First-principles data

We ran DFT (r2SCAN) on Y3Ir2Si2 (yttrium iridium silicide) [Cmcm] and found that its bulk modulus is 126 GPa.